DFT results

* AlSiS [Cmcm]: r²SCAN net magnetic moment 0.00 μB/atom
* Gd3CuO6 [R-3]: r2SCAN+U+rVV10 (remark: the magnetic order is undecided) net magnetic moment 1.90 μB/atom
* Fe5Al6 [Immm]: r²SCAN net magnetic moment 0.00 μB/atom
* germanium ditelluride [P-3m1]: rev-vdW-DF2 net magnetic moment 0.00 μB/atom
* MgZn3O4 [Pm-3m]: r²SCAN net magnetic moment 0.00 μB/atom
* calcium monoaluminate-II: r²SCAN net magnetic moment 0.00 μB/atom
* Sr2CuNiN2 [Pmmm]: r²SCAN net magnetic moment 0.00 μB/atom
* AgCr5S8 [P21/m]: r²SCAN (remark: the magnetic order is undecided) net magnetic moment 0.00 μB/atom
* Cs3SbH2 [P-1]: r²SCAN net magnetic moment 0.00 μB/atom
* nickel tantalate [P42/mnm]: r²SCAN net magnetic moment 0.00 μB/atom
* paramontroseite vanadium(IV) oxide: HSE06 net magnetic moment 0.33 μB/atom
* Au2ZrAl [Pmmn]: r²SCAN net magnetic moment 0.00 μB/atom
* CaNi2P4 [Fddd]: r²SCAN net magnetic moment 0.00 μB/atom
* VMn2B4 [Immm]: r²SCAN net magnetic moment 0.65 μB/atom
* Y3InO6 [R-3]: r²SCAN net magnetic moment 0.00 μB/atom
* HfPtGa [Pnma]: r²SCAN net magnetic moment 0.00 μB/atom